Crystal	Space group	Method	Result
TlTmTe2	R-3m	r²SCAN+rVV10	density of states effective mass for electrons 2.6 m0; CB effective density of states at 300 K 1.1e+20 cm^-3; spacing of the two lowest CBs 0.36 eV; hole effective mass 0.22 m0; valence-band density-of-states effective mass 0.22 m0; effective density of states for holes at T = 300 K 2.6e+18 cm^-3
Cu3SnS4	I-42m	r2SCAN meta-GGA	D(EF) with spin-orbit interaction 0.49 per eV per atom
SrPdGaAl	R3m	r2SCAN meta-GGA	wavelength of the reflectance dip 420 nm; reflectance at the dip minimum 27 %
SrLaIn2	P21/m	r2SCAN meta-GGA	free-carrier plasma frequency 2.01 eV; rms Fermi velocity ⟨v_F²⟩^(1/2) 3.31 ×10⁵ m/s; product of resistivity and mean free path 43.3 ×10⁻¹⁶ Ω m²; minimum unscreened plasma frequency 1.13 eV; Drude plasma energy (maximum over directions) 2.60 eV; resistivity scaling figure of merit ρλ for the best axis 29.6 ×10⁻¹⁶ Ω m²
Er5(BO3)2F9	C2/c	r2SCAN meta-GGA	second-order elastic constant C11 171 GPa; second-order elastic constant C12 96.7 GPa; second-order elastic constant C13 79.3 GPa; second-order elastic constant C22 233 GPa; second-order elastic constant C23 120 GPa; second-order elastic constant C33 278 GPa
Ag2Ga3	C2/c	r2SCAN meta-GGA	optical reflectivity R at 450 nm 74 %; optical reflectivity R at 550 nm 74 %; optical reflectivity R at 633 nm 76 %; optical reflectivity R at 650 nm 76 %
Sr2ZnF6	P21/c	r2SCAN meta-GGA	∂Eg/∂p 63.2 meV/GPa; calculated change in band gap per unit volumetric strain -2.47 eV; calculated dE_g^dir/d ln V -2.47 eV; incompressibility K 39.1 GPa
AgGeO3	Pmma	r²SCAN+rVV10	second-order elastic constant C44 30.0 GPa; second-order elastic constant C55 28.9 GPa; second-order elastic constant C66 76.5 GPa